Calculations on La3MnGaSe7 (lanthanum manganese gallium selenide) in No. 173 with r2SCAN+rVV10 yield a modulus of rigidity (G) of 26 GPa and a Young's modulus E of 66 GPa.
With r²SCAN, we obtain for LaGaSe2 (lanthanum gallium selenide) in No. 11 an atomic volume of 25.0 Å³/atom.
With r²SCAN, we obtain for the (010) surface of Ba3Ga2O6 in P21/c a surface energy of 0.57 J/m^2.
With r²SCAN, we obtain for sodium fluoride in No. 216 a K0 of 37 GPa. Experiment gives NaF (cubic, Fm-3m) a bulk modulus of 49 GPa (293 K, polycrystal average from single-crystal data).
Calculations on Y4Ge3 (yttrium germanide) in No. 220 with r²SCAN yield a modulus of rigidity (G) of 46 GPa and a Young's modulus E of 114 GPa.
With r2SCAN+rVV10, we obtain for TiNiSb in F-43m a crystal density of 7.42 g/cm³, an E_compound − E_competing phases of 47 meV/atom, a cohesive energy of 4.77 eV per atom and a DOS at EF of 0.74 per eV per atom.
Calculations on the Tb-Cu-Al compound TbCu4Al8 in No. 139 with r²SCAN yield a modulus of rigidity (G) of 73 GPa and a Young's modulus E of 181 GPa.
Calculations on antiperovskite Sc3InN in No. 221 with PBEsol yield a crystal density of 5.09 g/cm³, an E_compound − E_competing phases of -138 meV/atom and a DOS at EF of 0.46 per eV per atom.
With band alignment in G0W0 (on r2SCAN's bands), we obtain for a (100) slab of BaMg2S3 (barium magnesium sulfide) in No. 12 an ionisation energy of the most stable surface (G₀W₀) of 5.77 eV and an electron affinity χ at the G_0W_0 level of 2.15 eV.
With RPBE, we obtain for a (310) slab of Rb-Pt-Tl compound Rb3Pt4Tl4 in No. 217 a surface energy of 0.23 J/m^2.
With r²SCAN, we obtain for the (001) surface of TaNiP2 in Pnma (no spin) a work function Φ of 5.26 eV.
Calculations on the (10-10) surface of Ti2GeC MAX phase in P63/mmc with r²SCAN yield a work function Φ of 4.05 eV.
Calculations on La16VCu15Sb32 (lanthanum vanadium copper antimonide) in No. 121 with r2SCAN+rVV10 yield an atomic volume of 24.9 Å³/atom.
With r²SCAN, we obtain for ZnTeO4 in P2/c an atomic volume of 11.2 Å³/atom.
With r²SCAN, we obtain for a (132) slab of V2Ru3Si (vanadium ruthenium silicide) in No. 65 a surface energy of 2.41 J/m^2.
Calculations on MgCr2Se4 (magnesium chromium selenide) in No. 227 with r²SCAN yield an E_form of the lowest-energy stoichiometric antisite pair of 1.43 eV.